First-principles data

SCAN+rVV10 run on SrY3Zn2 (#123) finished: electronic density of states near the Fermi level (within about 0.2 eV) = 1.302 states/eV per atom
LDA run on TiSi2-type TiGe2, ε_[001] = -1%, uniaxial finished: electronic density of states near the Fermi level (within about 0.2 eV) = 0.361 states/eV per atom, strain energy Es = 1.266 meV atom⁻¹, tension-positive uniaxial stress = -3.157 GPa
LDA run on La3ZnSn2 (#123) finished: electronic density of states near the Fermi level (within about 0.2 eV) = 0.882 states/eV per atom
WC run on Heusler TaRu2Al (#225) finished: electronic density of states near the Fermi level (within about 0.2 eV) = 0.035 states/eV per atom
r²SCAN run on Zr4CuZn (#123), lattice fixed to that of Ti4CuZn finished: electronic density of states near the Fermi level (within about 0.2 eV) = 0.755 states/eV per atom
r²SCAN run on HfPd2P2 (P-3m1) finished: electronic density of states near the Fermi level (within about 0.2 eV) = 0.595 states/eV per atom, intraband plasma frequency ωp (isotropic average) = 5.883 eV, intraband plasma frequency ωp (E ∥ ab) = 5.769 eV, unscreened plasma frequency along c = 6.105 eV, mean ρ0 × λ over crystal directions = 8.933 10⁻¹⁶ Ω m², in-plane ρ0 × λ (⊥ c) = 9.242 10⁻¹⁶ Ω m²
GGA-PBEsol run on V6AlZn (#38) finished: electronic density of states near the Fermi level (within about 0.2 eV) = 0.914 states/eV per atom, VRH shear modulus G = 55.74 GPa, polycrystalline Young's modulus (Hill) = 151.2 GPa, Poisson's ratio (Voigt–Reuss–Hill average) = 0.356, longitudinal sound velocity vl (polycrystalline) = 6.327 km/s, S-wave velocity of the polycrystalline material = 2.989 km/s
WC run on Hf4PdHg (P4/mmm) finished: electronic density of states near the Fermi level (within about 0.2 eV) = 0.687 states/eV per atom
TM run on ZrMo2B2 (#139), lattice fixed to that of ZrV2B2 finished: electronic density of states near the Fermi level (within about 0.2 eV) = 0.283 states/eV per atom
optB86b-vdW run on Tl4IrO4 (#12) finished: electronic density of states near the Fermi level (within about 0.2 eV) = 0.431 states/eV per atom, spin polarisation of the electronic states near the Fermi level = -34.78 %, largest on-site spin moment = 1.417 μ_B
GGA-PBEsol run on V4In2CO (#164) finished: electronic density of states near the Fermi level (within about 0.2 eV) = 0.735 states/eV per atom, VRH shear modulus G = 64.88 GPa, polycrystalline Young's modulus (Hill) = 170.2 GPa, c11 = 219.4 GPa, c12 = 134.1 GPa, c13 = 95.68 GPa
r²SCAN run on Sc2Co3Ga (R-3m) finished: electronic density of states near the Fermi level (within about 0.2 eV) = 1.138 states/eV per atom
r2SCAN+rVV10 run on Nb5Ru (#123), ε_[100] = +0.8%, uniaxial finished: electronic density of states near the Fermi level (within about 0.2 eV) = 0.762 states/eV per atom
r2SCAN+rVV10 run on LaAg2Al3 (#191), lattice fixed to that of LaPd2Al3 finished: electronic density of states near the Fermi level (within about 0.2 eV) = 0.241 states/eV per atom
AM05 run on BaIrF6 (#166) finished: electronic density of states near the Fermi level (within about 0.2 eV) = 0.951 states/eV per atom, spin polarisation of the electronic states near the Fermi level = -97.10 %, largest on-site spin moment = 0.694 μ_B
HSEsol+SOC run on W3Te (#223) finished: electronic density of states near the Fermi level (within about 0.2 eV) = 0.517 states/eV per atom